At the r²SCAN+U level, BaCo₂(PO₄)₂ in P-3 shows a largest sphere-integrated spin magnetisation of 2.50 μ_B. According to r²SCAN+rVV10, C7H7NO4S in P21/c has an electron effective mass at 28° from the normal to the bc plane of 3.2 mₑ, an electron effective mass me* at 8° to [10−1] of 11 mₑ and a conduction-band effective mass along b of 20 mₑ. According to r2SCAN, RbGeIO6 in P312 has a m*_DOS (electrons) of 0.68 mₑ, a conduction band effective density of states Nc at 300 K of 1.4e+19 cm^-3, an energy of the next conduction band above the lowest one of 3.17 eV, a mh* of 18 mₑ, a DOS effective mass m*_DOS (holes) of 33 mₑ and an effective density of states at the valence band edge at 300 K of 4.8e+21 cm^-3. At the r²SCAN+U+rVV10 level, CrI₂F₂ in Cmmm shows a Drude plasma energy ħΩ_p of 4.24 eV, an rms Fermi velocity ⟨v_F²⟩^(1/2) of 8.90 ×10⁵ m/s, a ρλ of 30.8 ×10⁻¹⁶ Ω m², an ωp,min of 0.12 eV, a plasma frequency along the direction where it is highest of 7.08 eV and a resistivity × MFP along the best axis of 13.1 ×10⁻¹⁶ Ω m². At the r²SCAN+rVV10 shifted to the HSE06 gap level, C₁₂H₁₆Cl₂MnN₂O₃ in P-1 shows a direct absorption onset at α = 1 μm⁻¹ of 3.98 eV, a calculated absorption onset energy minus bandgap of 0.17 eV, a direct absorption onset at α = 10 μm⁻¹ of 5.77 eV, a direct-transition absorption coefficient α(589 nm) of 0.00 per μm and a maximum theoretical PV efficiency for a 0.5-micrometer-thick absorber (direct absorption only) of 0.1 %. At the r2SCAN level, TaFeCoNi in Pmmm shows a (ρλ)_max (worst transport axis) of 18.7 ×10⁻¹⁶ Ω m² and a degree of spin polarization of the current of -51 %. According to r2SCAN, MgGa2Al6 in C2/m has a cell volume per atom of 16.7 Å^3/atom. At the r2SCAN level, ScCuAuIn in F-43m shows an average Sc Bader charge of 1.58 e, an average Cu Bader charge of -0.46 e, an average Au Bader charge of -1.36 e and an average In Bader charge of 0.25 e. According to r²SCAN+U, La₄Cu₃MoO₁₂ in P2₁/m has an enthalpy of formation of -2.60 eV per atom. According to HSE06, Rb4MgCdPb2 in C2/m has a calculated min. direct gap of 0.50 eV, a calculated band gap with SOC of 0.16 eV and a calculated minimum direct band gap with spin-orbit coupling of 0.50 eV. At the r2SCAN level, Ba₄TiIr₃O₁₂ in R-3m shows a total magnetic moment per atom of 0.03 Bohr magnetons per atom. At the r²SCAN+rVV10 level, XeNO₃F in P2₁/c shows an enthalpy of formation of -0.22 eV per atom. At the r2SCAN level, Sr₃Fe₃N₅ in P-1 shows an elastic modulus c11 of 168 GPa, an elastic modulus c12 of 69.2 GPa, an elastic modulus c13 of 58.0 GPa, an elastic modulus c22 of 164 GPa, an elastic modulus c23 of 81.8 GPa and an elastic modulus c33 of 166 GPa. According to r²SCAN+rVV10 shifted to the HSE06 gap, C₃₀H₃₈N₆O₂ in P-1 has an index of refraction at 589 nm approximately perpendicular to the bc-plane of 0.28, an index of refraction at 47° to the b-axis for a wavelength of 589 nm of 1.51 and a refractive index n for 589 nm light polarised at 21° to the c axis of 1.94. According to r²SCAN+rVV10, Mg2Cd2TeSe3 in C2 has a hole effective mass at 20° from the normal to the ab plane of 0.57 mₑ, a mh* along b of 1.0 mₑ and an effective mass of holes at 20° to the a-axis of 1.9 mₑ. According to r2SCAN, La₂Sc₂Ge₂H in I4/mmm has a small-sphere absorption in water over the 400–700 nm range of 16 μm²/μm³ and a small-sphere absorption in water over the 700–1350 nm range of 4.9 μm²/μm³. According to r²SCAN+rVV10, Ni₁₁Ge₂Se₄ in P4mm has a Se 4p orbital occupancy per atom of 4.5 and a centre of gravity of the occupied Se 4p states with respect to the Fermi energy of -4.73 eV. At the r²SCAN+U level, La2NiCoO6 in P21/c shows an on-site magnetic moment m_Ni of 1.54 μ_B and an on-site magnetic moment m_Co of 1.44 μ_B. According to r2SCAN, CrPS in P2₁3 has a Curie point Tc of 573 K, a mean-field estimate of the ordering temperature of 730 K, a TCW of 730 K, a magnon bandwidth of 173 meV, a spin-wave stiffness constant D of 358 meV Å² and an exchange stiffness of 8.8 pJ/m. At the HSE06 level, C₄H₁₁NO₂ in P2₁/c shows a calculated bandgap of 6.89 eV. At the r²SCAN+rVV10 level, C₉H₁₀N₂O in P-1 shows an average electron effective mass of 6.40 mₑ. According to r²SCAN+rVV10, Cu₂AuF₈ in C2/m has a cell volume per atom of 13.0 Å^3/atom. At the r²SCAN+rVV10 level, Ge4P3 in R-3m shows an average Ge Bader charge of 0.53 e and an average P Bader charge of -0.70 e. According to r²SCAN+rVV10, Sr4YSe5 in I4/m has a bulk modulus of 54 GPa. At the r2SCAN level, Y3N2S in P63/mmc shows a small-sphere absorption in water over the 400–700 nm range of 15 μm²/μm³ and a small-sphere absorption in water over the 700–1350 nm range of 18 μm²/μm³. According to r2SCAN, Fe2RuSi in F-43m has an interband ε2 at 3 eV of 14 and an interband ε2 at 5 eV of 9.0. According to r²SCAN+rVV10, C₉H₆O₃W in P2₁/m has an enthalpy of formation of -0.24 eV per atom. According to r2SCAN, Zr₅Te₄ in I4/m has an elastic modulus c11 of 107 GPa, an elastic modulus c12 of 60.8 GPa, an elastic modulus c13 of 49.2 GPa, an elastic modulus c33 of 120 GPa, an elastic modulus c44 of 47.5 GPa and an elastic modulus c66 of 31.0 GPa. According to r²SCAN with spin–orbit coupling, CsCO2N4 in P-1 has a valence-band spin splitting of 0.00 meV, a spin-splitting parameter α of the valence band of 0.00 eV Å, a conduction band spin-splitting energy of 0.00 meV and a conduction-band spin-splitting constant α of 0.00 eV Å. At the r2SCAN level, Sr₂InReN₄ in P-1 shows an effective hole mass 14° away from the [110] direction of 0.65 mₑ, an effective hole mass 16° away from the [101] direction of 1.9 mₑ and an effective hole mass 22° away from the [1−1−1] direction of 5.2 mₑ. At the r2SCAN level, Sr₃Ga₂SnSi in Imm2 shows a L* (CIELAB colour) of 72, a CIELAB red-green coordinate a* of -3, a colour coordinate b* of -3 and a colour coordinate C* (CIELAB) of 4. According to r2SCAN, Nb2Pd8Pt in C2/m has an average Bader volume per Nb atom of 12.5 Å³, an average Bader volume per Pd atom of 15.7 Å³ and an average Bader volume per Pt atom of 17.6 Å³.